boron nitride [F-43m, No. 216], Al interstitial (Al_i), in the q = +3 charge state
functional: DFT-PBEsol
minimum aluminum–nitrogen separation r_min: 1.74 Å
Al–N stretching force constant for the nearest N atom: 24.3 eV/Å²
Al–N distance (2nd to 4th nearest N atoms): 1.75 Å
Al–N stretching force constant for the 2nd to 4th nearest N atoms: 21.6 eV/Å²